Q: What does HSE06 give for TlCu2InCl6 (R-3, #148) (at a pressure of 1 GPa)?
A: The lattice constant a is 6.768 Å, the lattice constant c is 20.48 Å, the density is 4.040 g/cm³, the mean distance to the nearest neighbour is 2.368 Å, the shortest distance from Tl to its first shell of neighbours is 3.165 Å and the longest distance from Tl to its first shell of neighbours is 3.165 Å.

Task: estimate the HSEsol result for Na2Li4AcScP4 (C2/m, #12).
Answer: volume 17.9 Å³ per atom

Q: What does LDA give for HfZrPtS6 (P3m1, #156) (remark: without LO-TO splitting)?
A: The highest zone-center phonon is 354 cm⁻¹.

Q: What does optPBE-vdW give for HfAuAl (F-43m, #216)?
A: The electron effective mass is 0.34 electron masses.